TiIrPtAl (I-4m2)
functional: r2SCAN meta-GGA
quadrupole coupling size (Al): 2.20 MHz
highest NQR line (Al): 0.660 MHz

Ca3NiAl3Ge2 (P-62m)
functional: r2SCAN meta-GGA
quadrupole coupling size (Ni): 12.7 MHz
highest NQR line (Ni): 6.33 MHz
field gradient Vzz (Al): -1.77 ×10²¹ V/m²
field gradient's asymmetry (Al): 0.27
quadrupole coupling size (Al): 6.29 MHz
highest NQR line (Al): 1.86 MHz

Li3Mn4PaO12 (Im-3)
functional: r2SCAN+U
quadrupole coupling size (Mn): 15.8 MHz
highest NQR line (Mn): 4.75 MHz
field gradient Vzz (Pa): 0.00 ×10²¹ V/m²
field gradient Vzz (O): 8.48 ×10²¹ V/m²
field gradient's asymmetry (O): 0.25
quadrupole coupling size (O): 5.25 MHz

CrTiVSe4 (Cm)
functional: r2SCAN meta-GGA
quadrupole coupling size (Ti): 27.1 MHz
highest NQR line (Ti): 5.67 MHz
field gradient Vzz (V): 0.69 ×10²¹ V/m²
field gradient's asymmetry (V): 0.01
quadrupole coupling size (V): 0.870 MHz
highest NQR line (V): 0.186 MHz

RbKGa2F8 (I-4)
functional: r2SCAN meta-GGA
quadrupole coupling size (K): 0.342 MHz
highest NQR line (K): 0.171 MHz

CsLaSeS (R3m)
functional: r2SCAN+rVV10
quadrupole coupling size (La): 28.9 MHz
highest NQR line (La): 6.19 MHz
field gradient Vzz (Se): 0.77 ×10²¹ V/m²
field gradient's asymmetry (Se): 0.00
field gradient Vzz (S): 0.117 ×10²¹ V/m²
field gradient's asymmetry (S): 0.00

Ta2Nb3In (P4/mmm)
functional: r2SCAN meta-GGA
quadrupole coupling size (In): 71.2 MHz
highest NQR line (In): 11.9 MHz

BaAg2HfS4 (I222)
functional: r2SCAN+rVV10
quadrupole coupling size (S): 9.12 MHz
highest NQR line (S): 4.57 MHz